Simulation summary

amorphous Ta2O5 with 4.7 OH per nm², reaction O-H* + Si(nPr)(OMe)3 → O-Si(nPr)(OMe)2* + MeOH (Si(nPr)(OMe)3 = trimethoxy(propyl)silane), 1.27 nm² cell by ωB97M-V//r2SCAN+rVV10 (remark: not checked against measurements; one patch of a glass that a learned potential made; the slab has a lower form) -> E(separated products) − E(separated reactants), with the surface annealed -1.37 eV
the reaction C2H5* → CH3CH* + H* on Co/Si-terminated CoSi(100) by RPBE//rev-vdW-DF2 (remark: not checked against measurements) -> ΔE of reaction with adsorbates at infinite separation 0.46 eV
a-SiO₂ with a surface OH coverage of 4.1 per nm², reaction O-[C5H13O2Si]* + Hf(OtBu)4 → O-Hf(OtBu)3* + [C5H13O2Si]OtBu (Hf(OtBu)4 = tetrakis(tert-butoxo)hafnium) at a full inhibitor layer of trimethoxy(propyl)silane (bound by Si(nPr)(OMe)3 + H* → SiC5H13O2* + CH4O; 2.8 per nm²), less one molecule per cell,, 1.45 nm² supercell by optB88-vdW//r2SCAN+rVV10 (remark: not checked against measurements; one patch of a glass that a learned potential made; the separated products may be too high; the slab has a lower form) -> reaction energy from the separated reactants to the separated products -0.59 eV
SiF₃CH₃(ads) → SiF₂CH₃(ads) + F(ads) on the Ru(0001) surface by optB88-vdW//rev-vdW-DF2 (remark: not checked against measurements) -> ΔE of reaction with adsorbates at infinite separation 0.33 eV
Si(100)-(2×1), with one F on each dimer atom, etch step (*Si)GeF3 + F(g) → *Si• + GeF4(g) (F• breaking the last Ge-Si back bond, from the Ge side; once the site has reacted with 2 F2; Ge in place of the reacting Si atom), 1.18 nm² cell by HSE06-D3(BJ)//r2SCAN+rVV10 (remark: not checked against measurements) -> reaction energy from the separated reactants to the separated products -2.72 eV
N(CH₃)₂ loss from MoO(N(CH₃)₂)* to give MoO* + N(CH₃)₂* on molybdenum (111) by RPBE//rev-vdW-DF2 (remark: this method puts whole depositions too far uphill) -> ΔE of reaction with adsorbates at infinite separation 0.34 eV
CH₃C(CH)CH₂* dissociation to CH₂C(CH)CH₂* + H* on the RhAl(110) surface exposing both Al and Rh by optB88-vdW//rev-vdW-DF2 (remark: not checked against measurements) -> ΔE of reaction with adsorbates at infinite separation 0.41 eV
the reaction Si3H8* → SiH3SiH2* + SiH3* on Si-terminated C54-TiSi2(111) precovered with 10.3 Cl per nm², 1.36 nm² cell by rev-vdW-DF2 (remark: not checked against measurements; the surface itself rearranges; the layer rearranges into a lower form than its reference; an adsorbed state may be short-lived; it may split as it lands; the layer rearranges into a higher form than its reference, and a lower one may exist; the layer has a lower arrangement that the search missed; may include a further rebuilding of the surface) -> ΔE of reaction with adsorbates at infinite separation 0.20 eV
Al(111) with a terrace Cl coverage of 0.9 nm⁻², etch step *AlCl + *Cl → AlCl2(g) (the Al is an adatom, and takes Cl from the terrace), 1.10 nm² surface cell by r2SCAN+rVV10 (remark: not checked against measurements) -> ΔEr for forming the adsorbed products, before they desorb -0.35 eV
clean β2(2×4) reconstruction of GaAs(001), reaction AsH3(g) → AsH2* + H* (dissociative adsorption) at the two atoms of one dimer (bare As and bare As), at a top dimer, A_cell = 2.55 nm² by HSE06-D3(BJ)//r2SCAN+rVV10 (remark: not checked against measurements) -> energy change on going from the separated reactants to the product 1.16 eV
SiH₃* dissociation to SiH₂* + H* on the CoSi₂(110) surface exposing both Co and Si by rev-vdW-DF2 (remark: not checked against measurements) -> ΔE of reaction with adsorbates at infinite separation 0.03 eV
Rh(211): cyclo[CH₂CH₂CH₂CH₂CH]* → cyclo[CH₂CH₂CH₂CHCH]* + H* by optB88-vdW//rev-vdW-DF2 (remark: not checked against measurements) -> ΔE of reaction with adsorbates at infinite separation -0.55 eV
methyl-terminated OSG (SiCOH) with Me/Si = 1.0 (Si₂₂C₂₂O₃₃H₆₆ cell), reaction Si-O + HF → Si-F + H-O of one molecule with one Si-O bond, one bond chosen as representative, 1.63 Å long, coordination 3 O + 1 C at the attacked Si and 2 Si at the leaving O, angle at that O 148° by r2SCAN+rVV10 (remark: this method missed its lab check on reaction energies; the glass is a bond-switching model) -> reaction energy ΔE referenced to the isolated molecule and the bare glass, negative if favorable -0.35 eV
hydrogen transfer from adsorbed (CH₃)₃CNH₂ to the Si-terminated (10-11) surface of hexagonal MoSi₂ to form adsorbed (CH₃)₃CNH by optB88-vdW//rev-vdW-DF2 (remark: not checked against measurements) -> ΔE of reaction with adsorbates at infinite separation -0.58 eV
surface reaction Al(CH₃CH(CH₂)CH₃)3Cl(ads) + ScCl₂(ads) → Al(CH₃CH(CH₂)CH₃)2Cl(ads) + Sc(CH₃CH(CH₂)CH₃)Cl₂(ads) on Al₃Sc(111) with Al/Sc termination by r2SCAN+rVV10//rev-vdW-DF2 (remark: this method puts whole depositions too far uphill) -> ΔE of reaction with adsorbates at infinite separation -0.97 eV
the reaction IrH(PF3)3* → Ir(PF3)3* + H* on Al/Ir-terminated IrAl(110) by RPBE//rev-vdW-DF2 (remark: this method puts whole depositions too far uphill) -> ΔE of reaction with adsorbates at infinite separation -0.27 eV